With r2SCAN shifted to the HSE06 gap, we obtain for half-Heusler yttrium platinum antimonide an α_dir(589 nm) of 27 per μm and an ideal solar cell efficiency for a 0.5 μm thick absorber with direct absorption only of 24.5 %.

Calculations on monoclinic Ag2In2TeS3 [C2, No. 5] with r2SCAN+rVV10 yield an electron effective mass at 17° from the normal to the bc plane of 0.11 m_0, a b-axis electron effective mass of 0.12 m_0 and an electron effective mass at 17° from the c axis of 0.14 m_0.

Calculations on rhombohedral Ba2Ag6ZnSn [R-3m, No. 166] with DFT-r2SCAN yield an atomic volume of 26.0 A^3/atom.

With DFT-r2SCAN, we obtain for monoclinic GdWO4I [C2/m, No. 12] a Bader volume averaged over Gd sites of 15.4 Å³, a Bader volume averaged over W sites of 11.4 Å³, a Bader volume averaged over O sites of 16.4 Å³ and a Bader volume averaged over I sites of 43.0 Å³.

Calculations on Ag5Br2F3 [C2/m] with DFT-r2SCAN yield a formation energy per atom of -0.88 eV/atom.

Calculations on orthorhombic CuInSb2S5 [Cmc2_1, No. 36] with DFT-r2SCAN yield a Bader volume averaged over Cu sites of 13.2 Å³, a Bader volume averaged over In sites of 16.4 Å³, a Bader volume averaged over Sb sites of 22.2 Å³ and a Bader volume averaged over S sites of 25.3 Å³.

Calculations on cubic NiRhCuAl [F-43m, No. 216] with DFT-r2SCAN yield an atomic volume of 12.2 A^3/atom.

With DFT-r2SCAN, we obtain for VNi2Rh6 [C2/m] a maximum ρλ over the transport axes of 10.6 ×10⁻¹⁶ Ω m² and a transport spin polarisation of -11 %.

Calculations on monoclinic CuMg(SO4)2 [P2_1/c, No. 14] with DFT-r2SCAN yield a m*_DOS (electrons) of 14 m_0, an effective density of states in the conduction band at 300 K of 1.3e+21 cm⁻³, an energy difference from the first conduction band to the next with the same spin of 4.24 eV, an effective hole mass of 3.5 m_0, an effective hole mass for density of states calculations of 3.8 m_0 and a valence-band effective DOS at 300 K of 1.9e+20 cm⁻³.

Calculations on monoclinic Sr3PtCu [P2_1/m, No. 11] with DFT-r2SCAN yield a maximum ρλ over the transport axes of 31.0 ×10⁻¹⁶ Ω m².

Calculations on orthorhombic Na2SnBr5 [Cmcm, No. 63] with r2SCAN+rVV10 yield an atomic volume of 33.1 A^3/atom.

With DFT-r2SCAN, we obtain for orthorhombic MgHf5Co6 [Immm, No. 71] a N_5d(E_F) of Hf in states/(eV·Hf atom) of 0.34 and a N_3d(E_F) of Co in states/(eV·Co atom) of 0.15.

Calculations on rhombohedral Ba2RuOsO6 [R-3m, No. 166] with DFT-r2SCAN yield a N_5d(E_F) of Ba in states/(eV·Ba atom) of 0.050, a N_4d(E_F) of Ru in states/(eV·Ru atom) of 0.94, a N_5d(E_F) of Os in states/(eV·Os atom) of 0.67 and a N_2p(E_F) of O in states/(eV·O atom) of 0.13.

Calculations on Cs2Cu3VF12 [C2/m] with r2SCAN+U yield a formation energy per atom of -2.52 eV/atom.

With DFT-HSE06, we obtain for 6H-cesium nickel fluoride a calculated direct band gap of 6.15 eV.

Calculations on cubic Mg7Ag [Fm-3m, No. 225] with DFT-r2SCAN (remark: metallic, and in good metals electrons carry most of the heat) yield a K/μ of 4.46, a longitudinal acoustic velocity of 4.57 km/s, a transverse speed of sound of 1.90 km/s, an average elastic wave velocity v_m of 2.15 km/s, a θ_Debye of 231 K and a minimum lattice thermal conductivity of 0.61 W/m·K.

With DFT-r2SCAN, we obtain for rhombohedral CeYP2 [R-3m, No. 166] an absorption cross section per unit volume of a small sphere in water from 400 to 700 nm of 12 μm²/μm³ and an absorption cross section per unit volume of a small sphere in water from 700 to 1350 nm of 2.9 μm²/μm³.

Calculations on rhombohedral Ag6NiF8 [R-3, No. 148] with r2SCAN+U yield an average partial charge on silver by Bader partitioning of 0.75 e, an average partial charge on nickel by Bader partitioning of 1.47 e and an average partial charge on fluorine by Bader partitioning of -0.75 e.

Calculations on Na2CdUSe4 [P2/m] with r2SCAN+rVV10 shifted to the HSE06 gap yield a calculated absorption edge offset above E_g of 0.36 eV, an energy at which direct absorption first reaches 10 per micrometre of 3.12 eV, an α_dir(589 nm) of 0.00 per μm and an ideal solar cell efficiency for a 0.5 μm thick absorber with direct absorption only of 9.1 %.

With r2SCAN+rVV10, we obtain for C22H28MnN6O10S2 [P-1] an atomic volume of 9.6 A^3/atom.

Calculations on monoclinic ScAgZn11 [C2/m, No. 12] with DFT-r2SCAN yield a V_zz at the Sc nucleus of -0.35 ×10²¹ V/m², a (V_xx − V_yy)/V_zz at the Sc site of 0.77, a modulus of the scandium nuclear quadrupole coupling e²Qq/h of 1.87 MHz, a highest Sc NQR frequency of 0.375 MHz, a V_zz at the Ag nucleus of 2.36 ×10²¹ V/m² and a (V_xx − V_yy)/V_zz at the Ag site of 0.79.

Calculations on orthorhombic Tl2UF6 [Immm, No. 71] with DFT-HSE06 yield a calculated bandgap energy of 3.40 eV.

With DFT-HSE06, we obtain for Cu6InO8Cl [Fm-3m] a calculated bandgap energy of 0.00 eV.

Calculations on monoclinic Sr2LuReO6 [P2_1/c, No. 14] with DFT-HSE06 yield a calculated direct band gap of 1.43 eV.